formula & case & functional & remark & forward activation barrier from the adsorbed reactant [eV] \\
\hline
the reaction MoO2Br2* → MoOBr2* + O* on Mo(110) precovered with 10.7 Si per nm² & 1.12 nm² cell & RPBE//rev-vdW-DF2 & an adsorbed state may be short-lived & 0.99 \\
reaction AlH3(N(CH3)3)* → AlH2(N(CH3)3)* + H* on Al/Sc-terminated Al3Sc(111) precovered with 3.4 N(CH3)2 per nm² & 1.16 nm² cell & r2SCAN+rVV10//rev-vdW-DF2 & the same calculation in rev-vdW-DF2 missed its lab check on clean surfaces' barriers; the layer rearranges into a higher form than its reference, and a lower one may exist; an adsorbed state may be short-lived & 0.09 \\